DFT results

Q: What does r2SCAN+rVV10 give for AcAgBi2 (P4/nmm)?
A: The volumetric mass density is 10.42 g/cm³, the signed distance to the hull of all other phases (positive above) is -35 meV/atom, the E_coh per atom is 3.70 eV/atom and the total DOS at the Fermi energy is 0.29 per eV per atom.

Q: What does r2SCAN+rVV10 give for ScAlSb2O6 (P21/c)?
A: The volumetric mass density is 5.88 g/cm³, the signed distance to the hull of all other phases (positive above) is 212 meV/atom and the E_coh per atom is 5.40 eV/atom.

Q: What does DFT-PBE give for CdTe4Y3 (Pm-3m)?
A: The volumetric mass density is 6.17 g/cm³, the signed distance to the hull of all other phases (positive above) is 169 meV/atom, the E_coh per atom is 3.96 eV/atom and the total DOS at the Fermi energy is 0.50 per eV per atom.

Task: estimate the DFT-r2SCAN result for ScPtZn (I4mm).
Answer: volumetric mass density 10.18 g/cm³, E_coh per atom 4.64 eV/atom and total DOS at the Fermi energy 0.341 per eV per atom